Calculated properties

[HSE06+D3(BJ)] C26H17F2NO4 (space group P-1), 2 GPa (remark: doubtful: the cell isn't fully relaxed): calculated lowest direct bandgap = 3.772 eV
[PET-OMat-S (machine-learned potential)] HfSi3C4 (space group P-43m), 50% unlike-species pairs, Imm2 ordering: S-wave velocity of the polycrystalline material = 3.903 km/s, elastic-constant Debye temperature T_D = 569.2 K